Calculated properties

crystal  case  functional  remark  result
zinc blende AlN doped with Zr on 6.25% of cation sites, charge-compensated by cation vacancies on 2.08% of cation sites  zero pressure, one Al44Zr3N48 SQS  r2SCAN  not checked against measurements  a 4.412 Å
polar orthorhombic (Pca21) HfO2  (001) film at -3% biaxial strain  r2SCAN+rVV10  not checked against measurements  a 5.074 Å; lattice parameter b 4.868 Å; c-axis lattice constant 5.147 Å